Q: What does HSE06 give for the Li_{Cu} defect in Mg₄CuO₅ (I4/mmm) (site fraction 1/5)?
A: The total spin moment ms of the cell is 5 Bohr magnetons and the highest spin moment of any atom is 0.826 Bohr magnetons.

Task: estimate the PBEsol result for the neutral Si_{Al} defect in a sheet of AlPSiS (periodic cell with 48 atoms) (remark: doubtful).
Answer: total spin moment ms of the cell 0.456 Bohr magnetons and highest spin moment of any atom 0.014 Bohr magnetons

Task: estimate the PBEsol result for Ca substituting for La (4-fold site) in La3NbO7 (Cmcm) (8.33% Ca) (remark: doubtful: the moment doesn't fit the electron count, so bands are partly filled on this k-mesh).
Answer: total spin moment ms of the cell 0.743 Bohr magnetons and highest spin moment of any atom 0.076 Bohr magnetons

Task: estimate the AM05 result for the Se_{P} defect in Al₄PAsSb₂ (Amm2) (site fraction 1/4) (remark: doubtful).
Answer: total spin moment ms of the cell 0.103 Bohr magnetons and highest spin moment of any atom 0.009 Bohr magnetons

Task: estimate the r2SCAN result for the neutral V_{P} defect in PdSi₃P₄ (I4̄2m) (periodic cell with 32 atoms) (remark: doubtful).
Answer: total spin moment ms of the cell 0.183 Bohr magnetons and highest spin moment of any atom 0.033 Bohr magnetons

Task: estimate the rVV10 result for the neutral V_{Cr} defect in 2H-chromium disulfide (P6₃/mmc) (periodic cell with 24 atoms).
Answer: total spin moment ms of the cell 2 Bohr magnetons and highest spin moment of any atom 0.700 Bohr magnetons

Q: What does DD-RSH-CAM give for the neutral Hᵢ defect in GeSi₁₁ (R3) (periodic cell with 48 atoms) (remark: doubtful)?
A: The total spin moment ms of the cell is 1 Bohr magnetons.

Q: What does LDA give for the Bi_{Si} defect in CaAlSiO₄F (C2/c) (site fraction 1/4)?
A: The total spin moment ms of the cell is 1 Bohr magnetons and the highest spin moment of any atom is 0.235 Bohr magnetons.

Q: What does BEEF-vdW give for the As_{O} defect (2-fold site) in beta-zinc molybdenum oxide (site fraction 1/16)?
A: The total spin moment ms of the cell is 1 Bohr magnetons and the highest spin moment of any atom is 0.742 Bohr magnetons.

Q: What does r2SCAN give for the K_{Sc} defect (site 1 of 2) in Y₃ScO₆ (R3̄) (site fraction 1/4)?
A: The total spin moment ms of the cell is 2 Bohr magnetons and the highest spin moment of any atom is 0.226 Bohr magnetons.

Task: estimate the r2SCAN+D3(BJ) result for the neutral V_{Ba} defect (site 3 of 3) in Ba₃MgTaNbO₉ (P3m1) (periodic cell with 30 atoms).
Answer: total spin moment ms of the cell 1.999 Bohr magnetons and highest spin moment of any atom 0.387 Bohr magnetons

Task: estimate the r2SCAN+rVV10 result for the neutral V_{Si} defect in ordered Ge₀.₇₅Si₀.₂₅C (P6̄m2) (periodic cell with 32 atoms).
Answer: total spin moment ms of the cell 0.000 Bohr magnetons and highest spin moment of any atom 0.000 Bohr magnetons

Q: What does LDA give for the neutral V_{In} defect (site 1 of 2) in In₅AlAs₆ (P31m) (periodic cell with 36 atoms) (remark: doubtful)?
A: The total spin moment ms of the cell is 0.001 Bohr magnetons and the highest spin moment of any atom is 0.000 Bohr magnetons.

Task: estimate the MVS result for the Fe_{Co} defect in Hf₃RhCo₂ (P4/mmm) (site fraction 1/8) (remark: doubtful).
Answer: total spin moment ms of the cell 9.222 Bohr magnetons and highest spin moment of any atom 1.616 Bohr magnetons

Q: What does HSE06 give for a neutral Cu vacancy in LiLa2CuO2S2 (P-4m2) (32-atom cell) (remark: doubtful)?
A: The total spin moment ms of the cell is 0.250 Bohr magnetons and the highest spin moment of any atom is 0.035 Bohr magnetons.

Q: What does PBEsol+D3(BJ) give for a neutral Cs vacancy (7-fold site) in Cs2LiPO4 (Cmc21) (32-atom cell)?
A: The total spin moment ms of the cell is 1 Bohr magnetons and the highest spin moment of any atom is 0.103 Bohr magnetons.

Q: What does HSE12s give for Sb substituting for Se in MnAgIn2Se4 (I-42m) (1 in 16)?
A: The total spin moment ms of the cell is 17.89 Bohr magnetons and the highest spin moment of any atom is 4.586 Bohr magnetons.

Task: estimate the rev-vdW-DF2 result for a neutral Zr vacancy in Hf2Zr2SnSe10 (P-3m1) (45-atom cell) (remark: doubtful: the moment doesn't fit the electron count, so bands are partly filled on this k-mesh).
Answer: total spin moment ms of the cell 1.758 Bohr magnetons and highest spin moment of any atom 0.174 Bohr magnetons

Task: estimate the SCAN result for the Co_{Fe} defect in iron(III) phosphate (C222₁) (site fraction 1/4) (remark: not the ground state).
Answer: total spin moment ms of the cell 19 Bohr magnetons and highest spin moment of any atom 4.109 Bohr magnetons

Q: What does PBEsol give for the In_{Co} defect (site 2 of 2) in Co₃B₂O₆ kotoite (site fraction 1/12) (remark: not the ground state)?
A: The total spin moment ms of the cell is 32 Bohr magnetons and the highest spin moment of any atom is 2.553 Bohr magnetons.

Task: estimate the r2SCAN result for Zn substituting for Ni in Pt5NiP (P4/mmm) (1 in 4) (remark: doubtful: the cells may be in different spin or electronic states, so their differences needn't come from the stated change).
Answer: total spin moment ms of the cell 5.617 Bohr magnetons

Q: What does PBEsol+D3(BJ) give for Ge substituting for As in Cs2SrCdAs2 (P-4m2) (1 in 16)?
A: The total spin moment ms of the cell is 1 Bohr magnetons and the highest spin moment of any atom is 0.649 Bohr magnetons.

Q: What does r2SCAN+D3(BJ) give for the neutral Na_{In} defect in NaCd₂InS₄ (I4̄2m) (periodic cell with 32 atoms)?
A: The total spin moment ms of the cell is 1.926 Bohr magnetons and the highest spin moment of any atom is 0.270 Bohr magnetons.

Q: What does PBEsol give for the Ge_{Cu} defect in CuBS₂ (I4̄2d) (site fraction 1/8) (remark: doubtful)?
A: The total spin moment ms of the cell is 0.082 Bohr magnetons and the highest spin moment of any atom is 0.012 Bohr magnetons.

Q: What does r2SCAN+D3(BJ) give for the Sb_{Se} defect (site 5 of 6) in Cd₃Hg₂ZnSe₆ (Pm) (site fraction 1/12) (remark: doubtful: the moment doesn't fit the electron count, so bands are partly filled on this k-mesh)?
A: The total spin moment ms of the cell is 0.764 Bohr magnetons and the highest spin moment of any atom is 0.205 Bohr magnetons.

Q: What does HSE06 give for a neutral Mg-on-Au antisite (site 3 of 5) in MgMnAu14 (P4/mmm) (32-atom cell)?
A: The total spin moment ms of the cell is 9.389 Bohr magnetons and the highest spin moment of any atom is 4.608 Bohr magnetons.

Task: estimate the PBEsol result for the C_{N} defect (site 2 of 3) in Ga₂AlN₃ (Cc) (site fraction 1/24).
Answer: total spin moment ms of the cell 0.972 Bohr magnetons and highest spin moment of any atom 0.309 Bohr magnetons

Task: estimate the PBEsol result for a neutral Mg vacancy (next to 1 S and 3 Te) in Mg2Zn2S3Te (P3m1) (32-atom cell) (remark: doubtful).
Answer: total spin moment ms of the cell 0.220 Bohr magnetons and highest spin moment of any atom 0.026 Bohr magnetons

Q: What does r2SCAN give for the Ga_{Si} defect in LiSr₂SiO₄F (P2₁/m) (site fraction 1/4) (remark: doubtful)?
A: The total spin moment ms of the cell is 1 Bohr magnetons and the highest spin moment of any atom is 0.428 Bohr magnetons.

Q: What does WC give for the Ge_{B} defect in H₄CuBO₄Cl (P4/n) (site fraction 1/4)?
A: The total spin moment ms of the cell is 3 Bohr magnetons and the highest spin moment of any atom is 0.544 Bohr magnetons.

Task: estimate the optB88-vdW result for Al substituting for Si in BaSi2 (P4332) (1 in 32) (remark: doubtful: the moment doesn't fit the electron count, so bands are partly filled on this k-mesh).
Answer: total spin moment ms of the cell 0.877 Bohr magnetons and highest spin moment of any atom 0.056 Bohr magnetons

Task: estimate the LDA result for a neutral La vacancy in La2PbI2 (R-3m) (35-atom cell).
Answer: total spin moment ms of the cell 1 Bohr magnetons and highest spin moment of any atom 0.160 Bohr magnetons